Computed values

- LuRhSn (P31m), neutral Rh-on-Sn antisite (Rh_Sn), vs. pure elements, 27 atoms/cell: PBEsol formation enthalpy 1.45 eV
- HfIr2Sc2 (P-3m1), neutral B interstitial (B_i), vs. pure elements, 45 atoms/cell: N12 (remark: doubtful: it includes the strain energy of another functional's geometry) formation enthalpy 0.23 eV
- H6K2NiPd (P-3m1), neutral Ni self-interstitial (Ni_i), vs. pure elements, 30 atoms/cell: HSE06 (remark: doubtful: it includes the strain energy of another functional's geometry) formation enthalpy 0.90 eV
- Pt4RhTa5 (P4/mmm), neutral Pt-on-Rh antisite (Pt_Rh), vs. pure elements, 40 atoms/cell: PBEsol formation enthalpy -0.50 eV
- Mg5Sn2 (C2/c), neutral Mg-site vacancy (V_Mg) (11-fold site), 28-atom simulation cell, Mg-rich chemical potentials: PET-MAD-S 1.6 (machine-learned potential) formation enthalpy 0.17 eV
- SrMg4AgZn2 (R-3m), neutral Zn interstitial, 32-atom cell, from the pure elements: r2SCAN formation enthalpy -0.53 eV
- AgMg2Sc3 (P4/mmm), neutral Mg-site vacancy (V_Mg), vs. pure elements, 24 atoms/cell: r2SCAN formation enthalpy 1.88 eV
- TaW4S9Te (R3m), neutral S vacancy (site 6 of 9), 45-atom cell, from the pure elements: rVV10 formation enthalpy 3.05 eV
- AuCuInSn3 (P3m1), neutral In-site vacancy (V_In) (next to 1 Au, 1 Cu and 6 Sn), vs. pure elements, 36 atoms/cell: r2SCAN+SOC (remark: doubtful: it includes the strain energy of another functional's geometry) formation enthalpy 0.28 eV
- Hf4IrZn3 (Pmmm), neutral N interstitial, 32-atom cell, from the pure elements: PET-OMAD-S (machine-learned potential) formation enthalpy -2.11 eV
- CdSSeZn (R3m), neutral Zn-site vacancy (V_Zn) (site 2 of 4), vs. pure elements, 48 atoms/cell: PBEsol (remark: doubtful) formation enthalpy 3.68 eV
- MoSe8Ti2Zr, neutral Se-site vacancy (V_Se) (next to 1 Mo and 2 Ti) in a sheet, vs. pure elements, 24 atoms/cell: r2SCAN formation enthalpy 1.55 eV